When valence-band holes in Ba2Ca2BiSbS in I4mm is calculated with HSE06 with spin–orbit coupling, the (S²σ/τ)_max at T = 300 K is 5.0 ×10¹⁰ W/(m K² s), the (S²σ/τ)_max at T = 600 K is 10 ×10¹⁰ W/(m K² s) and the (S²σ/τ)_max at T = 900 K is 16 ×10¹⁰ W/(m K² s).

When valence-band holes in C10H12CdN4O4 in P-1 is calculated with HSE06 with spin–orbit coupling (remark: The holes are so heavy that they may hop rather than move in bands, which the calculation assumes), the (S²σ/τ)_max at T = 300 K is 1.2 ×10¹⁰ W/(m K² s), the (S²σ/τ)_max at T = 600 K is 0.67 ×10¹⁰ W/(m K² s) and the (S²σ/τ)_max at T = 900 K is 0.48 ×10¹⁰ W/(m K² s).

When valence-band holes in Ag3Hg2In3Te8 in P-4 is calculated with HSE06 with spin–orbit coupling, the (S²σ/τ)_max at T = 300 K is 4.9 ×10¹⁰ W/(m K² s), the (S²σ/τ)_max at T = 600 K is 14 ×10¹⁰ W/(m K² s) and the (S²σ/τ)_max at T = 900 K is 24 ×10¹⁰ W/(m K² s).

When valence-band holes in C12H6Li2O4 (dilithium naphthalenedicarboxylate) in P21/c is calculated with HSE06 with spin–orbit coupling, the (S²σ/τ)_max at T = 300 K is 12 ×10¹⁰ W/(m K² s), the (S²σ/τ)_max at T = 600 K is 16 ×10¹⁰ W/(m K² s) and the (S²σ/τ)_max at T = 900 K is 17 ×10¹⁰ W/(m K² s).

When holes in CdGaSbS in R3m is calculated with HSE06 with spin–orbit coupling, the (S²σ/τ)_max at T = 300 K is 3.5 ×10¹⁰ W/(m K² s), the (S²σ/τ)_max at T = 600 K is 9.5 ×10¹⁰ W/(m K² s) and the (S²σ/τ)_max at T = 900 K is 19 ×10¹⁰ W/(m K² s).

We ran HSE06 with spin–orbit coupling on valence-band holes in Ba3Ti2O7 in Fmm2 and found that its (S²σ/τ)_max at T = 300 K is 21 ×10¹⁰ W/(m K² s), its (S²σ/τ)_max at T = 600 K is 33 ×10¹⁰ W/(m K² s) and its (S²σ/τ)_max at T = 900 K is 41 ×10¹⁰ W/(m K² s).

When valence-band holes in Ta2W2O11 in R-3m is calculated with r2SCAN with spin–orbit coupling, the (S²σ/τ)_max at T = 300 K is 28 ×10¹⁰ W/(m K² s), the (S²σ/τ)_max at T = 600 K is 32 ×10¹⁰ W/(m K² s) and the (S²σ/τ)_max at T = 900 K is 33 ×10¹⁰ W/(m K² s).

We ran r2SCAN with spin–orbit coupling on n-type carriers in Ba2ZrGeO6 in Fm-3m and found that its (S²σ/τ)_max at T = 300 K is 17 ×10¹⁰ W/(m K² s), its (S²σ/τ)_max at T = 600 K is 50 ×10¹⁰ W/(m K² s) and its (S²σ/τ)_max at T = 900 K is 81 ×10¹⁰ W/(m K² s).

When n-type carriers in Cu2CdGeTe2S2 in C2 is calculated with r2SCAN with spin–orbit coupling (remark: The undoped crystal's own electrons and holes change the coefficient by 10 μV/K or more up to 10¹⁸ per cm³ at 600 K and up to 10¹⁹ at 900 K, and the second set's often at heavier doping and lower temperature too. Those values hang on the gap, and on giving electrons and holes the same relaxation time. r2SCAN usually makes a gap too narrow. HSE06 gives these bands a gap of 0.97 eV), the (S²σ/τ)_max at T = 300 K is 4.0 ×10¹⁰ W/(m K² s), the (S²σ/τ)_max at T = 600 K is 13 ×10¹⁰ W/(m K² s) and the (S²σ/τ)_max at T = 900 K is 22 ×10¹⁰ W/(m K² s).

When valence-band holes in ZrSnO4 in Cmmm is calculated with HSE06 with spin–orbit coupling, the (S²σ/τ)_max at T = 300 K is 5.3 ×10¹⁰ W/(m K² s), the (S²σ/τ)_max at T = 600 K is 15 ×10¹⁰ W/(m K² s) and the (S²σ/τ)_max at T = 900 K is 29 ×10¹⁰ W/(m K² s).

When n-type carriers in AgBi4F13 in I-4 is calculated with r2SCAN with spin–orbit coupling (remark: The electrons are so heavy that they may hop rather than move in bands, which the calculation assumes), the (S²σ/τ)_max at T = 300 K is 11 ×10¹⁰ W/(m K² s), the (S²σ/τ)_max at T = 600 K is 14 ×10¹⁰ W/(m K² s) and the (S²σ/τ)_max at T = 900 K is 15 ×10¹⁰ W/(m K² s).

When valence-band holes in K2P2S6 in Immm is calculated with HSE06 with spin–orbit coupling, the (S²σ/τ)_max at T = 300 K is 15 ×10¹⁰ W/(m K² s), the (S²σ/τ)_max at T = 600 K is 28 ×10¹⁰ W/(m K² s) and the (S²σ/τ)_max at T = 900 K is 40 ×10¹⁰ W/(m K² s).